Calculated properties

1. MnAu2Ga (space group Pmmm), neutral Au monovacancy (V(Au)) (site 2 of 2), calculated in a cell of 32 atoms: r2SCAN+rVV10 density of states within about 0.4 eV of the Fermi energy 0.361 states/eV per atom, net spin magnetization integrated over the cell 0.052 Bohr magnetons, highest spin magnetic moment among all atomic sites 4.277 Bohr magnetons
2. Ru4Pt3 (space group I4/mmm), neutral Ru-on-Pt antisite (Ru(Pt)) (next to 8 Pt and 4 Ru), calculated in a cell of 35 atoms: HISS density of states within about 0.4 eV of the Fermi energy 0.660 states/eV per atom
3. HfTiTe4 (space group P-3m1), I replacing Te (I(Te)) (site 2 of 4), 1 in every 24 substituted: DFT (LDA) density of states within about 0.4 eV of the Fermi energy 0.489 states/eV per atom
4. Nb2MoVS8 (space group Pmm2): r2SCAN+D3(BJ) density of states within about 0.4 eV of the Fermi energy 0.353 states/eV per atom, spin polarization near the Fermi level -17.90 %, highest spin magnetic moment among all atomic sites 1.227 Bohr magnetons
5. RhCu2Al4 (space group Cmmm), neutral Al-on-Rh antisite (Al(Rh)), calculated in a cell of 42 atoms: DFT-PBEsol density of states within about 0.4 eV of the Fermi energy 0.204 states/eV per atom
6. Zr6CoSn2 (space group P-62m), neutral Co-on-Sn antisite (Co(Sn)), calculated in a cell of 27 atoms: DFT (r2SCAN) density of states within about 0.4 eV of the Fermi energy 1.007 states/eV per atom
7. Hf4SeS (space group Amm2): r2SCAN+SOC density of states within about 0.4 eV of the Fermi energy 0.431 states/eV per atom
8. Ga3AlN3As (space group Cm), neutral N-on-As antisite (N(As)), calculated in a cell of 32 atoms: r2SCAN+D3(BJ)-ATM density of states within about 0.4 eV of the Fermi energy 0.036 states/eV per atom